lithium calcium lanthanum telluride (LiCa₂LaTe₄) in P2/m, monoclinic was studied in r2SCAN+rVV10, where its average Bader charge of Li equals 0.91 e, its average Bader charge of Ca equals 1.47 e, its average Bader charge of La equals 1.75 e and its average Bader charge of Te equals -1.40 e.

intermetallic Ti₂TaPd₈ in C2/m, monoclinic was studied in DFT (r2SCAN), where its average Bader charge of Ti equals 1.55 e, its average Bader charge of Ta equals 1.59 e and its average Bader charge of Pd equals -0.59 e.

Within r2SCAN+rVV10, rubidium lithium lanthanum chloride (Rb₂LiLaCl₆) in Fm3̄m, cubic is found to have an average Bader charge of Rb of 0.89 e, an average Bader charge of Li of 0.91 e, an average Bader charge of La of 2.08 e and an average Bader charge of Cl of -0.80 e.

intermetallic TaW₃ in P4/mmm, tetragonal was studied in DFT (r2SCAN), where its average Bader charge of Ta equals 0.79 e and its average Bader charge of W equals -0.26 e.

magnesium zirconium ruthenium boride (MgZr₂Ru₅B₂) in P4/mbm, tetragonal was studied in DFT (r2SCAN), where its average Bader charge of Mg equals 1.56 e, its average Bader charge of Zr equals 1.68 e, its average Bader charge of Ru equals -0.85 e and its average Bader charge of B equals -0.34 e.

titanium gallium telluride (Ti₅Ga₂Te₂) in Cmce, orthorhombic was studied in DFT (r2SCAN), where its average Bader charge of Ti equals 1.15 e, its average Bader charge of Ga equals -1.50 e and its average Bader charge of Te equals -1.37 e.

Within r2SCAN+U, VP₂O₇ in P2₁/c, monoclinic is found to have an average Bader charge of V of 2.36 e, an average Bader charge of P of 3.90 e and an average Bader charge of O of -1.45 e.

La₅AsTe₄ in I4/mmm, tetragonal was studied in r2SCAN+rVV10, where its average Bader charge of La equals 1.52 e, its average Bader charge of As equals -1.82 e and its average Bader charge of Te equals -1.45 e.